Calculated properties

| crystal | space group | theory | result |
|---|---|---|---|
| AlGaMgS₄ | Imma | r2SCAN | minimum gallium–sulfur bond distance d_min 2.27 Å; minimum aluminum–sulfur bond distance d_min 2.40 Å; minimum magnesium–sulfur bond distance d_min 2.50 Å |
| RhCrAsO₆ | P-31c | r2SCAN+U | minimum arsenic–oxygen bond distance d_min 1.83 Å; minimum chromium–oxygen bond distance d_min 1.93 Å; minimum rhodium–oxygen bond distance d_min 2.03 Å |
| C₁₉H₁₁Cl₂N₃O₂S | P-1 | r2SCAN+rVV10 | minimum hydrogen–nitrogen bond distance d_min 1.04 Å; minimum carbon–hydrogen bond distance d_min 1.08 Å; minimum carbon–oxygen bond distance d_min 1.21 Å; minimum carbon–nitrogen bond distance d_min 1.32 Å; minimum C–C interatomic distance 1.36 Å; minimum carbon–chlorine bond distance d_min 1.72 Å |
| Pu₄Sb₂AsN₂ | C2/m | r2SCAN | minimum plutonium–nitrogen bond distance d_min 2.19 Å; minimum plutonium–arsenic bond distance d_min 2.88 Å; minimum plutonium–antimony bond distance d_min 3.29 Å |